Crystal	Space group	Case	Method	Remark	Result
La2WMoC3	Cm	(010) surface, 6.8 Å film	HSE06	doubtful: it includes the strain energy of another functional's geometry	surface energy γ 1.67 J m-2
BaEuTi2O5	I4mm	-	MACE-MPA-0 (machine-learned potential)	-	transverse elastic wave velocity in the polycrystal 3.269 km/s; θD from elastic constants 448.5 K
MoN	P3m1	vanadium dopant on a molybdenum site, 1 of 18 replaced	PBEsol	-	DOS near EF (about ±0.4 eV) 0.533 states/eV per atom
Mn3Fe3Co	R3m	-	PBEsol	not the ground state; doubtful	magnetization M 0.28 μB per atom
ScAuAgGa(110) surface	F-43m	6.9 Å thick layer	r²SCAN	doubtful: the cells may differ in a second way, such as a distortion that only some of them made, so their differences needn't come from the stated change	DOS near EF (about ±0.2 eV) 0.591 states/eV per atom
Ba2AuZn3	Fmmm	V_Ba[0] defect (next to 2 Au and 10 Zn), 36-atom supercell, elemental reference states	HSE06	doubtful: it includes the strain energy of another functional's geometry	formation enthalpy 2.32 eV
theta-CuGa2	P4/mmm	-	HSE06	-	DOS near EF (about ±0.4 eV) 0.211 states/eV per atom
Ta5VC3	P3m1	neutral V-on-Ta antisite (site 3 of 5), 36-atom cell	r²SCAN	-	mean outward relaxation of the nearest neighbours around the defect -0.038 Å; maximum host-atom displacement 0.040 Å